DFT results

We ran HSE06 on r²SCAN geometries on the recoil ejection of HfBr from the surface of amorphous HfO2 with 2 Br substituted for each O at 2.5 per nm², from the bare surface (kick along the outward normal to the group HfBr as a whole with ligands that it shared with its neighbours, which has 3 Hf-O, 3 Hf-Br and 1 Br-Hf bonds to the surface and whose Hf lies 1.62 Å below the highest atom, 1.19 nm² cell at 0 K) (remark: not checked against measurements; a learned potential made the glass) and found that its energy cost of removing a neutral HfBr group with both fragment and surface held rigid is 18.50 eV. We ran r2SCAN on the recoil ejection of H from the surface of β-Si3N4(0001) with 6.0 F per nm² alongside 6.0 NH per nm² (kick 25° from the outward normal at a random open azimuth to the H atom, which has 1 H-N bond to the surface and lies 0.45 Å below the highest atom, 1.50 nm² cell at 0 K) (remark: not checked against measurements) and found that its rigid dissociation energy for loss of neutral H (no atoms relaxed) is 5.02 eV. We ran RPBE on r²SCAN geometries on the recoil ejection of WCl from the surface of initially bare W(110), then modified (added Cl: 10.6 per nm²) (kick along the outward normal to the group WCl as a whole, which has 10 W-W bonds to the surface and whose W lies 2.38 Å below the highest atom, 0.85 nm² cell at 0 K) (remark: the same calculation in r2SCAN missed its lab check on differences between elements' cohesive energies) and found that its energy cost of removing a neutral WCl group with both fragment and surface held rigid is 7.37 eV. When the recoil ejection of O from the surface of pristine Cu(111) after an uptake of 1.5 O atoms nm⁻² (kick along the outward normal to the O atom, which has 3 O-Cu bonds to the surface and is outermost, 0.66 nm² cell at 0 K) is calculated with PBEsol on r²SCAN geometries (remark: the same calculation in r2SCAN missed its lab check on differences between elements' cohesive energies), the rigid dissociation energy for loss of neutral O (no atoms relaxed) is 5.28 eV. When the recoil ejection of V from the surface of bare VN(100) (kick along the outward normal to the V atom, which has 5 V-N bonds to the surface and lies 0.33 Å below the highest atom, 0.67 nm² cell at 0 K) is calculated with r2SCAN (remark: not checked against measurements; r2SCAN probably overstates the slab's magnetism; the free atom's calculated spin isn't the real one's), the rigid dissociation energy for loss of neutral V (no atoms relaxed) is 8.02 eV. When the recoil ejection of Si(OH) from the surface of a-Si2N2O (NH2: 1.7 nm⁻², OH: 3.4 nm⁻², NH: 3.4 nm⁻²) (kick along the outward normal to the group Si(OH) as a whole, which has 1 Si-O and 2 Si-N bonds to the surface and whose Si lies 2.26 Å below the highest atom, 1.18 nm² cell at 0 K) is calculated with r²SCAN+rVV10 on r²SCAN geometries (remark: not checked against measurements; a learned potential made the glass), the energy cost of removing a neutral Si(OH) group with both fragment and surface held rigid is 13.93 eV. When the recoil ejection of H from the surface of α-cristobalite SiO2(101) with 4.9 F per nm², after adding 4.9 HF per nm² (kick along the outward normal to the H atom and not to its ligands, which has 1 H-F bond to the surface or its ligands and lies 1.16 Å below the highest atom, 1.63 nm² cell at 0 K) is calculated with HSE06 on r²SCAN geometries (remark: not checked against measurements), the rigid dissociation energy for loss of neutral H (no atoms relaxed) is 6.51 eV. We ran RPBE on r²SCAN geometries on the recoil ejection of Br from the surface of initially bare amorphous InGaZnO4 surface modified by 1.7 added HBr per nm² (kick along the outward normal to the Br atom, which has 1 Br-Ga bond to the surface and lies 0.52 Å below the highest atom, 1.16 nm² cell at 0 K) (remark: not checked against measurements; a learned potential made the glass) and found that its rigid dissociation energy for loss of neutral Br (no atoms relaxed) is 3.45 eV. We ran PBEsol on r²SCAN geometries on the recoil ejection of SiH from the surface of H-passivated Si(111) (one H per top-layer Si) (kick 50° from the outward normal at a random open azimuth to the group SiH as a whole, which has 3 Si-Si bonds to the surface and whose Si lies 1.50 Å below the highest atom, 1.15 nm² cell at 0 K) (remark: the same calculation in r2SCAN missed its lab check on differences between elements' cohesive energies) and found that its energy cost of removing a neutral SiH group with both fragment and surface held rigid is 6.85 eV. When the recoil ejection of O from the surface of initially bare TiN(100), then modified (added O: 8.4 per nm²) (kick along the outward normal to the O atom, which has 2 O-Ti bonds to the surface and is outermost, 0.71 nm² cell at 0 K) is calculated with r2SCAN (remark: not checked against measurements), the rigid dissociation energy for loss of neutral O (no atoms relaxed) is 8.74 eV. We ran HSE06 on r²SCAN geometries on the recoil ejection of H from the surface of OH/H-terminated AlN(10-10) surface, with one OH atop every topmost Al and one H atop every topmost N (kick along the outward normal to the H atom, which has 1 H-O bond to the surface and is outermost, 0.93 nm² cell at 0 K) (remark: not checked against measurements) and found that its rigid dissociation energy for loss of neutral H (no atoms relaxed) is 5.52 eV. We ran r2SCAN on the recoil ejection of RuO from the surface of pristine Ru(0001) after an uptake of 1.3 O atoms nm⁻² (kick along the outward normal to the group RuO as a whole with ligands that it shared with its neighbours, which has 9 Ru-Ru and 2 O-Ru bonds to the surface and whose Ru lies 1.09 Å below the highest atom, 0.76 nm² cell at 0 K) (remark: this method missed its lab check on differences between elements' cohesive energies) and found that its energy cost of removing a neutral RuO group with both fragment and surface held rigid is 9.95 eV.